First-principles data

compound, case, functional, remark, segregation energy from its most stable site in bulk Ru (negative if bound) [eV]
hcp Ru asymmetric 77° GB (9 -5 -4 -3)/(-3 8 -5 -7) with interstitial O, "site at rank 35 of 116 in descending stability according to a machine-learned interatomic potential, solute atoms per area 1.09 nm⁻²", GGA-PBEsol, not checked against measurements; the solute changed the boundary's structure; it moved off that site as it relaxed, -1.40